First-principles data

| Crystal | Space group | System | Theory | Remark | net magnetic moment μ [μB per atom] | observed |
|---|---|---|---|---|---|---|
| chromium iron antimonide CrFeSb4 | P2/m, No. 10 | - | HSE12s | - | 0.73 | - |
| SrCoGe2O6 | C2/c | - | r²SCAN | - | 0.30 | - |
| Cr4Fe intermetallic | C2/m, No. 12 | - | GGA-PBEsol | - | 0.35 | - |
| double perovskite Sr2CoOsO6 | I4/m, No. 87 | (100) facet, t_film = 11.0 Å | r2SCAN+rVV10 | doubtful: the run may have ended in a false, metastable or unconverged electronic or spin state | 0.60 | - |
| neodymium iron silicide NdFe2Si2 | I4/mmm, No. 139 | - | GGA-PBEsol | - | 0.54 | - |
| cubic UN | - | - | HSE | - | 0.88 | - |
| Co3Pt3Ni2 | Immm | (100) surface, 9.1 Å film | GGA-PBEsol | - | 1.04 | - |
| iron rhodium germanide FeRh2Ge | I4/mmm, No. 139 | - | r²SCAN | - | 1.04 | FeRh2Ge (L21 type, tetragonally distorted, I4/mmm): saturation moment per atom = 0.547 μB (77 K, in 3 kOe field, may be unsaturated) |